LAK on r2SCAN geometries gives an O atom (bonded to 4 Zn at 1.91 to 1.97 Å) in amorphous GaZnO_x (Ga/Zn = 1/5) (defect-free, quenched sample 1) (remark: such values missed their lab check; a learned potential made the glass) a ¹⁷O quadrupolar coupling constant C_Q of 0.77 MHz.
DFT-r2SCAN gives an O atom (bonded to 2 In and 2 Ga; to 2 In and 1 Ga without the defect; 3.28 Å from the defect) at interstitial H (charge +1; as a hydroxyl; nearest metals Ga at 2.3 Å, Ga at 2.4 Å, Ga at 2.6 Å, Zn at 2.7 Å and In at 2.7 Å) in non-crystalline In–Ga–Zn oxide with [In]:[Ga]:[Zn] = 2:2:1 (remark: such values missed their lab check; a learned potential made the glass) a ¹⁷O quadrupolar coupling constant C_Q of -3.18 MHz and a quadrupolar asymmetry parameter η_Q of 0.85.
LAK on r2SCAN geometries gives an O atom (bonded to 3 Ga and 1 Zn; 2.14 Å from the defect) at an O vacancy holding two H (charge 0; as two H on metals; the missing O was bonded to 3 Ga; nearest metals Ga at 1.6 Å, Ga at 2.0 Å, Ga at 2.1 Å, Ga at 3.5 Å and Ga at 3.5 Å) in amorphous GaZnO_x (Ga/Zn = 5/1) (remark: such values missed their lab check; a learned potential made the glass) a ¹⁷O quadrupolar coupling constant C_Q of 2.03 MHz.
LAK on r2SCAN geometries predicts that an O atom (bonded to 1 In, 1 Ga and 1 Zn; 3.41 Å from the defect) at an O vacancy (charge 0; the missing O was bonded to 1 In, 1 Ga and 1 Zn; nearest metals Ga at 1.6 Å, In at 2.4 Å, Zn at 2.5 Å, Zn at 2.8 Å and In at 3.0 Å) in a-InGaZnO4 obtained at a quenching rate of 270 K ps⁻¹ (remark: such values missed their lab check; a learned potential made the glass; it may ionize in a larger cell) has a ¹⁷O quadrupolar coupling constant C_Q of 4.60 MHz.
DFT-r2SCAN gives an O atom (bonded to 1 In and 3 Zn; 3.83 Å from the defect) at an O vacancy (charge +2; the missing O was bonded to 1 In and 3 Zn; nearest metals Zn at 2.0 Å, Zn at 2.3 Å, In at 2.6 Å, Zn at 2.7 Å and Zn at 3.3 Å) in amorphous InZnO_x (In/Zn = 1/3) (remark: such values missed their lab check; a learned potential made the glass) a ¹⁷O quadrupolar coupling constant C_Q of -1.05 MHz and a quadrupolar asymmetry parameter η_Q of 0.88.
DFT-r2SCAN gives an O atom (bonded to 2 In and 1 Zn; to 3 In and 1 Zn without the defect; 3.89 Å from the defect) at interstitial H (charge +1; as a hydroxyl; nearest metals In at 2.6 Å, In at 2.7 Å, In at 2.8 Å, Ga at 2.8 Å and In at 2.9 Å) in amorphous In-Ga-Zn oxide (In:Ga:Zn = 3:1:2) (remark: such values missed their lab check; a learned potential made the glass) a ¹⁷O quadrupolar coupling constant C_Q of 4.01 MHz and a quadrupolar asymmetry parameter η_Q of 0.26.
LAK on r2SCAN geometries predicts that an O atom (bonded to 2 Ga and 1 Zn; 3.62 Å from the defect) at interstitial H (charge +1; as a hydroxyl; nearest metals Ga at 2.4 Å, In at 2.4 Å, In at 2.7 Å, Zn at 2.8 Å and Zn at 3.0 Å) in non-crystalline In–Ga–Zn oxide with [In]:[Ga]:[Zn] = 2:1:2 (remark: such values missed their lab check; a learned potential made the glass) has a ¹⁷O quadrupolar coupling constant C_Q of 4.31 MHz.
HSE06 on r2SCAN geometries predicts that an O atom (bonded to 2 In and 1 Zn; 3.52 Å from the defect) at interstitial H (charge -1; as H on metal; nearest metals Ga at 1.6 Å, Zn at 2.1 Å, In at 2.7 Å, Zn at 3.2 Å and Ga at 3.3 Å) in non-crystalline In–Ga–Zn oxide with [In]:[Ga]:[Zn] = 1:3:6 (remark: such values missed their lab check; a learned potential made the glass; usually not the lowest form at this charge; includes a lasting rearrangement of the glass) has a ¹⁷O quadrupolar coupling constant C_Q of 5.47 MHz.
HSE06 on r2SCAN geometries predicts that an O atom (bonded to 2 In, 1 Ga and 1 Zn; 2.89 Å from the defect) at an O vacancy holding one H (charge -1; as H on metal; the missing O was bonded to 1 In and 2 Ga; nearest metals Ga at 1.8 Å, In at 2.1 Å, Ga at 2.7 Å, In at 3.2 Å and Zn at 3.3 Å) in non-crystalline In–Ga–Zn oxide with [In]:[Ga]:[Zn] = 2:1:1 (remark: such values missed their lab check; a learned potential made the glass; it may ionize in a larger cell; metals trap two of the electrons, and in HSE06 such forms are almost never as stable as charge +1; includes a lasting rearrangement of the glass) has a ¹⁷O quadrupolar coupling constant C_Q of -2.32 MHz.
DFT-r2SCAN predicts that an O atom (bonded to 1 In, 1 Ga and 1 Zn; 2.96 Å from the defect) at an O vacancy holding one H (charge -1; as H on metal; the missing O was bonded to 1 Ga and 3 Zn; nearest metals Ga at 1.7 Å, Zn at 2.0 Å, Zn at 2.5 Å, Zn at 2.6 Å and Zn at 3.3 Å) in amorphous In-Ga-Zn oxide (In:Ga:Zn = 1:1:4) (remark: such values missed their lab check; a learned potential made the glass; it may ionize in a larger cell; metals trap two of the electrons, and in HSE06 such forms are almost never as stable as charge +1; includes a lasting rearrangement of the glass) has a ¹⁷O quadrupolar coupling constant C_Q of 5.00 MHz and a quadrupolar asymmetry parameter η_Q of 0.55.
LAK on r2SCAN geometries predicts that an O atom (bonded to 2 In and 2 Zn; 3.50 Å from the defect) at an O vacancy (charge 0; the missing O was bonded to 2 In, 1 Ga and 1 Zn; nearest metals Ga at 1.7 Å, Zn at 1.7 Å, In at 2.5 Å, In at 3.0 Å and Ga at 3.5 Å) in amorphous In-Ga-Zn oxide (In:Ga:Zn = 5:1:3) (remark: such values missed their lab check; a learned potential made the glass) has a ¹⁷O quadrupolar coupling constant C_Q of -0.89 MHz.
DFT-r2SCAN gives an O atom (bonded to 1 In, 1 Ga and 1 Zn; 3.34 Å from the defect) at an O vacancy (charge 0; the missing O was bonded to 1 In, 1 Ga and 2 Zn; nearest metals Ga at 1.7 Å, Zn at 1.9 Å, Zn at 2.0 Å, In at 2.9 Å and Ga at 3.2 Å) in amorphous In-Ga-Zn oxide (In:Ga:Zn = 4:2:3) (remark: such values missed their lab check; a learned potential made the glass) a ¹⁷O quadrupolar coupling constant C_Q of 5.53 MHz and a quadrupolar asymmetry parameter η_Q of 0.26.